Bi7Si (Pm-3m)
functional: PET-OMat-S (machine-learned potential)
remark: doubtful: the cell and its end members may not have kept one structure
ΔH_mix from the Pm-3m end members Si and Bi: 141.7 meV/atom